[r2SCAN] iridium monosilicide (space group Pnma), Ti on the Ir site: Bader charge of Ti = 1.47 e, magnetic moment of Ti = 0 μB, relaxation volume = 2.8 Å³, shortest Ti-Si distance = 2.55 Å, shortest Ti-Ir distance = 2.72 Å
[r2SCAN on r2SCAN+rVV10 geometries] Ge(100)-(2×1) with every dimer capped by one SH and one H, the SH groups aligned on one side of the row, Ti atom (in Cl3Ti; bonded to 3 Cl, and to S of the surface) of the adsorbed product of the step S-H* + TiCl4 → S-TiCl3* + HCl, adsorbed at a surface density of 0.78 × 10¹⁴ per cm² (remark: the product may have lower forms; less sure, as electrons probably drifted into a level that the hole pulls down): Bader charge of Ti (with the core hole, counting its charge) = 1.62 e, adsorbate's gain of Bader electrons with the core hole (which overstates the charge transfer) = 0.80
[r2SCAN] substitutional titanium on an tungsten site in a-Ru₄₆W₂₈N₂₆, site-averaged (remark: a learned potential made the glass): Bader charge of Ti = 1.67 e, Bader volume of Ti = 8.8 Å³, magnetic moment of Ti = 0 μB, distance from Ti to its nearest atom = 1.98 Å
[r2SCAN on r2SCAN+rVV10 geometries] uncovered (0001) face of ruthenium, Ti atom (bonded to 4 I, and to Ru of the surface) of intact adsorbed TiI4, adsorbed at a surface density of 0.99 × 10¹⁴ per cm² (remark: partly dissociated, with a bond stretched by over 18%; at best metastable, as a reacted form is lower): Bader charge of Ti (ground state) = 1.39 e, Bader charge of Ti (with the core hole, counting its charge) = 1.04 e, adsorbate's gain of Bader electrons with the core hole (which overstates the charge transfer) = 1.21
[r2SCAN on r2SCAN+rVV10 geometries] amorphous HfO₂ surface at a coverage of 6.7 OH per nm², Ti atom (bonded to 4 F, and to 2 O of the surface) of intact adsorbed TiF4, adsorbed at a surface density of 0.84 × 10¹⁴ per cm² (remark: one small patch, and a learned potential made the glass; partly dissociated, with a bond stretched by over 18%; a bond of the surface opens; less sure, as electrons probably drifted into a level that the hole pulls down): Bader charge of Ti (with the core hole, counting its charge) = 2.25 e, adsorbate's gain of Bader electrons with the core hole (which overstates the charge transfer) = 0.68
[r2SCAN on r2SCAN+rVV10 geometries] bare NiSi (010) substrate (Pnma axes, b < a, c), Ti atom (in I2Ti; bonded to 2 I, and to 3 Si and 3 Ni of the surface) of reacted TiI4 (split into I2Ti (on Ni and Si), I (on Si) and I (on Ni)), adsorbed at a surface density of 0.89 × 10¹⁴ per cm² (remark: the thin slab distorts; the surface is metastable, as it has a lower form; other products may be lower): Bader charge of Ti (ground state) = 1.36 e, Bader charge of Ti (with the core hole, counting its charge) = 0.96 e, adsorbate's gain of Bader electrons with the core hole (which overstates the charge transfer) = 1.31
[r2SCAN on r2SCAN+rVV10 geometries] hydroxyl-covered anatase TiO₂(001) with a terminal OH density of 4.7 × 10¹⁴ cm⁻², surface Ti atom (bonded to 6 O; 1.4 Å below the adsorbate-free surface's top heavy atom) beside intact adsorbed HfI4, adsorbed at a surface density of 0.78 × 10¹⁴ per cm² (remark: the real surface's full reconstruction is left out; less sure, as electrons probably drifted into a level that the hole pulls down): Bader charge of Ti (with the core hole, counting its charge) = 2.10 e
[r2SCAN] orthorhombic Hf₀.₅Zr₀.₅O₂ slab between the (111) surfaces of two TiN electrodes, Ti atom (bonded to 1 H at 1.82 Å and 3 N at 2.05 to 2.11 Å; bonded to the added H; in the electrode's outer plane that the polarization points towards) at interstitial H (1.8 Å into the orthorhombic Hf0.5Zr0.5O2 from the electrode's outer plane that the polarization points towards) in a stack (remark: one small model of the interface; the stack's own moments are left out): Bader charge of Ti (ground state) = 1.43 e
[r2SCAN on r2SCAN+rVV10 geometries] TiN(111) with a complete NH monolayer at the would-be N positions, surface Ti atom (bonded to 3 N, and to O of the adsorbate; 0.7 Å above the adsorbate-free surface's top heavy atom) beside reacted H2O2 (split into O (on Ti) and H2O (with no bond to the surface)), adsorbed at a surface density of 1.08 × 10¹⁴ per cm² (remark: an idealized termination; other products may be lower): Bader charge of Ti (ground state) = 2.06 e, Bader charge of Ti (with the core hole, counting its charge) = 1.79 e
[r2SCAN on r2SCAN+rVV10 geometries] bare monoclinic ZrO2(-111), Ti atom (in C9H21O3Ti; bonded to 3 O, and to 2 O of the surface) of reacted Ti(OiPr)4 (split into C9H21O3Ti (on O and Zr) and C3H7O (on Zr)), coverage 0.56 per nm² (remark: other products may be lower): Bader charge of Ti (ground state) = 2.24 e
[r2SCAN] Ti interstitial in a-Al₃O₃N, charge q = +3, average of all cells (remark: a learned potential made the glass): Bader charge of Ti (at the transition state of migration) = 1.88 e, net spin moment (at the transition state of migration) = 1 μB, distance from Ti to its nearest atom (at the transition state of migration) = 1.92 Å, strain energy of the glass (at the transition state of migration) = 6.50 eV
[r2SCAN on r2SCAN+rVV10 geometries] uncovered (0001) face of titanium, surface Ti atom (bonded to 9 Ti, and to F, O and 2 C of the adsorbate; 0.1 Å above the adsorbate-free surface's top heavy atom) beside reacted hexafluoroacetylacetone (enol) (split into C5HF4O2 (on Ti), 2 × F (on Ti) and H (on Ti)), adsorbed at a surface density of 0.84 × 10¹⁴ per cm² (remark: other products may be lower): Bader charge of Ti (ground state) = 0.65 e, Bader charge of Ti (with the core hole, counting its charge) = -0.07 e